First-principles data

| Formula | Symmetry | Case | Functional | Remark | EA [eV] | measured |
|---|---|---|---|---|---|---|
| trigonal WSSe | P3m1 | freestanding sheet, 4 layers | MS2 | doubtful | 3.45 | - |
| orthorhombic Sb2Se3 (antimony selenide) | Pnma | freestanding sheet, 2 layers | vdW-DF-cx | - | 4.36 | Sb2Se3 (Pnma): electron affinity = 4.15 eV |
| Al5P3As2 | Imm2 | (100) surface, 4.0 Å film | PBE | - | 3.70 | - |
| rhombohedral GaInSeTe | R3m | freestanding sheet, 1 layer | PBE+D3(BJ) | doubtful | 4.42 | - |
| SnGeO4 | Cmmm | (010) surface, 9.8 Å film | PBEsol | - | 6.26 | - |
| 1T-hafnium diselenide | P-3m1 | freestanding sheet, 3 layers | LDA | - | 5.36 | - |
| trigonal Pd3P2S8 (palladium thiophosphate) | P-3m1 | freestanding sheet, 1 layer | vdW-DF | - | 4.50 | - |
| tetragonal LiMnPO4 (lithium manganese phosphate) | I-4 | (1 0 0)-oriented surface, 7.2 Å film | LDA | - | 4.51 | - |
| monoclinic SnGe3Se2Te2 | Cm | (0 1 0)-oriented surface, 10.3 Å film | LDA | - | 4.29 | - |
| ordered AlSe0.5S0.5 | - | freestanding sheet | r2SCAN | - | 3.37 | - |
| HfSnO4 | Cmmm | (010) surface, 10.4 Å film | PBE | - | 5.75 | - |
| W3MoSe6Te2 | - | freestanding sheet | PBE | doubtful | 3.51 | - |
| hexagonal ordered GaSe0.5S0.5 | P63mc | freestanding sheet, 2 layers | LDA | doubtful | 3.82 | - |
| CdTeMoO6 | P-421m | sheet, 1 layer | r²SCAN+D3(BJ) | - | 4.74 | - |
| orthorhombic CdHg2Te3 (cadmium mercury telluride) | Imm2 | (0 1 0)-oriented surface, 20.8 Å film | PBEsol | - | 4.67 | - |
| CdS (cadmium sulfide) | - | (110) thin film, about 10 Å thick, with Te for the outermost S | PBEsol | - | 4.06 | - |
| InSb3Se2STe3 | - | freestanding sheet | PBE | doubtful | 4.72 | - |
| monoclinic MgSnO2 (magnesium tin oxide) | P21/m | (0 1 0)-oriented surface, 7.0 Å film | r2SCAN | - | 2.69 | - |
| 2H-aluminum phosphide | - | (11-20)-oriented surface, 3.9 Å film | PBE | - | 3.76 | - |
| zinc blende aluminum nitride | - | (1 1 0)-oriented surface, 7.7 Å film | RPBE | - | 3.02 | AlN (P63mc): electron affinity = 1.9 eV |
| rock salt sodium hydride | - | (0 0 1)-oriented surface, 12.0 Å film | HSE06@PBE | - | 0.80 | - |
| rhombohedral PbCdTe2 (lead cadmium telluride) | R-3m | (11-20)-oriented surface, 6.7 Å film | PBE | - | 4.52 | - |
| rhombohedral BiSbTe3 | R3m | freestanding sheet, 2 layers | optB86b-vdW | doubtful | 4.49 | - |
| tetragonal PbSn4Se5 (lead tin selenide) | I4/mmm | (1 1 0)-oriented surface, 12.0 Å film | rVV10 | - | 3.72 | - |
| K2BrI | P4/mmm | (110) surface, 5.9 Å film | PBE | - | 1.91 | - |
| Ga5AsSb4 | I-4m2 | (100) surface, 8.7 Å film | revPBE | - | 3.81 | - |
| rhombohedral PbBaSSe | R3m | (11-20)-oriented surface, 9.0 Å film | HSE06@PBE | - | 1.96 | - |
| rhombohedral NiBr2 (nickel bromide) | R-3m | freestanding sheet, 4 layers | PBE+D3(BJ) | - | 5.28 | - |
| 3C-silicon carbide | - | (1 1 0)-oriented surface, 6.1 Å film, hydrogen-capped | PBE0@PBE | - | 2.06 | - |
| Mo4Se3STe4 | - | freestanding sheet | rSCAN | doubtful | 4.45 | - |
| monoclinic GaIn3Se3S | Pm | freestanding sheet, 2 layers | PBE+D3(BJ) | doubtful | 4.56 | - |
| monoclinic Sn2GeSe6 | C2/m | freestanding sheet, 1 layer | r²SCAN+D3(BJ) | - | 5.46 | - |